Computed values

| Crystal | Space group | Functional | Result |
|---|---|---|---|
| VTl2Br4F2 | I4/mmm | HSE06 | calculated smallest direct gap 1.99 eV; calculated band gap with SOC 1.94 eV |
| Na4CdH6 | Cc | HSE06 | calculated smallest direct gap 5.28 eV; calculated band gap with SOC 5.12 eV |
| OsCd2Na2O6 | C2/m | HSE06 | calculated smallest direct gap 1.20 eV |
| Na2MgNpS4 | P2/m | HSE06 | calculated smallest direct gap 2.72 eV |